Compound  Space group  Case  Functional  N(E) within ~0.2 eV of EF [states/eV per atom]
Nb2AsP  Imm2  (100) surface, 5.1 Å film  WC  0.805